formula, space group, system, theory, remark, result
Ta5Mo, "P-3m1, no. 164", -, DFT (LDA), -, density of electronic states g(E) within roughly 0.2 eV on either side of the Fermi level 1.084 states/eV per atom
CuZnAlSe3, Cm, -, HISS, -, electron band mass 0.17 m_e
TaRuNi4, "F-43m, no. 216", -, MACE-MPA-0 (machine-learned potential), -, lowest optical phonon frequency at Γ (imaginary shown as negative) 94.31 cm^-1
Cs2KRbAu4Se4, "Imm2, no. 44", -1% axial strain in the [100] direction, DFT-r2SCAN, without LO-TO splitting, top zone-centre optical mode 230 cm^-1